First-principles data

At the r2SCAN+rVV10 level, a loss peak (mostly the antisymmetric deformation of CH3 bonded to N) in the infrared difference spectrum (after less before, reacting groups only, field normal to the surface, 20 cm-1 line width) of the step O-Hf(C5H5)(NMe2)(OH)* + H2O → O-Hf(C5H5)(OH)2* + HNMe2 (earlier: HfCp(NMe2)3 binds at O-H and loses NMe2 as HNMe2, then H2O replaces the grafted group's NMe2 with OH, releasing HNMe2) on α-cristobalite SiO$_2$(101) with a single-silanol density of 4.9 nm⁻² (slab model with a cell area of 1.6 nm²) (remark: not checked against measurements; the product may have lower forms) shows an IR intensity loss per cell (equivalent single line of the same peak height) of 2.9 km/mol. According to HISS, the vacancy–tin complex (V$_\text{O}$–Sn$_\text{Ga}$) in β-gallium(III) oxide (C2/m, no. 12) (Ga site with 4 O neighbours at a mean 1.84 Å and O site with 3 Ga neighbours at a mean 1.91 Å, magnetic moment 1 μ_B at q = +2 and 0 μ_B at q = +1, metastable configuration at q = +2) (remark: one charge is never the lowest (negative U); the pair isn't bound at some charges; this method missed its lab check) has a double donor level (2+/1+) above E$_v$ of 1.78 eV and a double donor level (2+/1+) below E$_c$ of 3.61 eV. According to ωB97X-D3(BJ), gaseous Sc(NEtMe)2(OH) (name: bis(ethylmethylamido)(hydroxo)scandium) has a Sc partial atomic charge (Hirshfeld) of 0.69 e, a least positive Hirshfeld charge on one ethylmethylamido ligand of -0.21 e, a most positive Hirshfeld charge on one ethylmethylamido ligand of -0.19 e and a net Hirshfeld charge of the hydroxide ligand of -0.29 e. According to HISS, nitrogen in an interstitial position in ordered Hf$_{0.5}$Zr$_{0.5}$O$_2$ (Pc, no. 7) (spin-polarized, total moment 0 μB at charge state +5 and 1 μB at charge state +4, not the lowest-energy structure but a metastable one at charge state +5) (remark: one charge is never the lowest (negative U); an unsure charge correction; a lower structure may be missing) has a total mass-weighted distortion ΔQ (+5/+4) of 3.35 amu^½ Å and a maximum atomic displacement between charge states +5 and +4 of 0.33 Å. At the HSE level, a tellurium substitutional in germanium-I (neutral charge state) (remark: from a small supercell, whose images affect the defect strongly; the force constants are rough) shows a harmonic tellurium–germanium stretch constant for the 4 closest germanium atoms of 3.9 eV/Å². At the HSE level, the vacancy–beryllium complex (V$_\text{C}$–Be$_\text{C}$) in cubic diamond (carbon) (charge -2, spin 1, about C3v symmetry, nucleus: C with 3 C at 1.51 to 1.53 Å and 1 Be at 1.73 Å, 2.96 Å from the atom with the most spin, mean of 3 alike) shows a ¹³C isotropic hyperfine parameter a$_{iso}$ of 16.5 MHz, a dipolar part of the ¹³C hyperfine interaction, (A∥ − A$_{iso}$)/2 of 3.22 MHz, an integrated spin magnetization in the atom's Voronoi volume of 0.051 electrons, a PAW-sphere s spin population of the atom of 0.005 electrons and a p-projected spin magnetization within the atom's PAW sphere of 0.034 electrons. According to PBEsol ΔSCF on r2SCAN geometries, Ca on La's site next to N on O's site in rhombohedral LaAlO3 (R-3c) (charge +2, atom: Ca with 1 N at 2.29 Å, 9 O at 2.34 to 2.87 Å and 1 Al at 2.88 Å, part of the defect) (remark: such values missed their lab check, which had only other elements) has a Ca 2p XPS chemical shift vs. Ca on the La site (q = -1) of -0.51 eV. At the PBE0-D3(BJ) on r2SCAN+rVV10 geometries level, the reaction Sn-O + H2O → Sn-OH + H-O of one molecule with one Sn-O bond in vitreous SnO$_2$ (attack on the Sn of an SnO5 unit at one 1.93 Å bond chosen for a low saddle point, leaving O shared by 2 Sn with a bridging angle of 128°) (remark: a learned potential made the glass) shows a calculated E$_g$(Γ) before the molecule arrives of 3.02 eV and a calculated Γ–Γ gap of the periodic cell at the reactant-complex geometry of 3.11 eV. At the GGA-PBEsol level, the band of the symmetric C-H stretch of CH3 bonded to N (the lower in wavenumber of 2 such; one mode per cell) at the reacting site after the step N-H* + Hf(NMe2)4 → N-Hf(NMe2)3* + HNMe2 on β-Si$_3$N$_4$(10$\bar{1}$0) with surface densities of 4.5 nm⁻² for NH$_2$ and 4.5 nm⁻² for NH (slab model with a cell area of 1.3 nm²) (remark: the product may have lower forms) shows a mean bond length ⟨r⟩ of the stretching bonds of 1.119 Å. At the r²SCAN level, a Zn atom (with a share of the trapped electrons; neighbours O at 1.99, 2.15 and 2.15 Å; nearest metal Zn at 2.42 Å; 1.63 Å from the defect) at an O vacancy (charge 0; the missing O was bonded to 1 Ga and 2 Zn; nearest metals Zn at 1.6 Å, Zn at 1.6 Å, Ga at 2.4 Å, Zn at 2.7 Å and Zn at 2.8 Å) in amorphous gallium zinc oxide with an atomic Ga:Zn ratio of 1:5 (remark: such values missed their lab check; a learned potential made the glass) shows a nuclear quadrupole coupling constant C_Q of ⁶⁷Zn of -16.9 MHz and a quadrupolar asymmetry parameter η$_Q$ of 0.70. At the HSE06 ΔSCF on r2SCAN+rVV10 geometries level, a C atom (bonded to O, and to Hf of the surface) of intact adsorbed CO on bare ($\bar{1}$11) surface of monoclinic HfO$_2$ (θ = 0.76 nm⁻²) (remark: not checked against measurements; less sure, as electrons probably drifted into a level that the hole pulls down) shows a C 1s BE shift (reference: C attached to O in CO vapor) of -1.78 eV. According to HSE, an O vacancy near the SiO$_2$/4H-SiC(11$\bar{2}$0) interface (3.2 Å into the amorphous SiO2 from interface 1, total charge 0, reaction: Si-Si + H2 → Si-H + H-Si) (remark: one path at one site in one model; may include a change elsewhere in the stack; not checked against measurements) has an E$_a$ (forward) of 2.65 eV, a reverse barrier of 2.80 eV and an energy of reaction (final minus initial state) of -0.16 eV. At the PBE0-D3(BJ)//ωB97X-D3(BJ) level, the silylation channel of the gas-phase RuOF$_4$ + SiH$_2$Cl$_2$ reaction leading to RuO(SiHCl$_2$)F$_3$ + HF (remark: not checked against measurements; a species has a lower, rearranged form) shows an enthalpy of reaction at 298 K of -102.0 kJ mol⁻¹. At the ωB97M-V/C-PCM//B3LYP-D4 level, the aqueous oxidation of the Si-H bond of Si-H on the dimer of a nine-atom cage cut from Si(100) and capped with H (a cluster model of silicon) by peracetic acid with HF (3 additional explicit water molecules, 1 M preassociated etchant, single-step oxidation) (remark: this method missed its lab check; the change with temperature is unreliable) shows a log10 of the pseudo-first-order Eyring rate constant per bond in s⁻¹ at 80 °C and 1 mol/L preassociated etchant of -9.6. According to harmonic transition-state theory on optB88-vdW//rev-vdW-DF2, the reaction Al(CH3)* → Al* + CH3* on Al/Ir-terminated IrAl(110) precovered with 9.8 Al per nm² (1.02 nm² cell) (remark: the same calculation in rev-vdW-DF2 missed its lab check on clean surfaces' barriers; an adsorbed state may be short-lived; the search may have missed a lower arrangement of the layer) has a log₁₀ of the forward rate constant k$_f$ (s⁻¹) at 200 °C of 7.6, a log₁₀ of the forward rate constant k$_f$ (s⁻¹) at 300 °C of 8.5 and a log₁₀ of the forward rate constant k$_f$ (s⁻¹) at 400 °C of 9.1. At the r2SCAN+rVV10 level, the band of the scissor of CH2 bonded to C and Ir (mixed with the antisymmetric deformation of CH3 bonded to Pt; one mode per cell) at the reacting site after the step Pt(MeCp)Me3 → C9H15Pt* + H* (Pt(MeCp)Me3 dissociates at a C-H bond of the ring's methyl) on Ir(111), with a quarter layer of O in fcc hollows (2×2) (1.0 nm² cell) (remark: the product may have lower forms) shows a contrib. of named motion to band of 38 %.